r²SCAN ΔSCF on r²SCAN+rVV10 geometries gives a Ti atom (in C2H8NOTi; bonded to O and N, and to 2 O of the surface) of the adsorbed product of the step (O)2Ti(NMe2)2* + H2O → (O)2Ti(NMe2)(OH)* + HNMe2 (earlier: Ti(NMe2)4 binds at O-H and loses NMe2 as HNMe2, then the grafted group loses NMe2 as HNMe2 to another O-H) on hydroxylated anatase TiO2(001) slab with 4.7 terminally bound OH per nm² of surface (adsorption density 0.78 nm⁻²) (remark: not checked against measurements; the real surface's full reconstruction is left out; one NMe2 had taken a further hydrogen beforehand, which the equation doesn't show; the product may have lower forms; less sure, as electrons probably drifted into a level that the hole pulls down; less sure for a transition metal in a compound) a core-level Ti 2p3/2 binding-energy shift (relative to Ti bonded to 4 N in gaseous Ti(NMe2)4) of 2.70 eV and a final-state (screening) part of the Ti 2p3/2 shift (relative to Ti bonded to 4 N in gaseous Ti(NMe2)4) of -0.44 eV.